Calculated properties

At the RPBE level, diffusion of the interstitial F along the coincidence interface of tetragonal WSi2(110) with Ti-terminated TiN(111) (matched at 4:9 surface cells, rotated by 0.2°, TiN strained by 1.2% and 0.4%) (remark: the same calculation in r2SCAN missed its lab check; an idealized interface) shows an E_segr vs the same defect in bulk WSi₂ (<0 = bound) of -4.10 eV.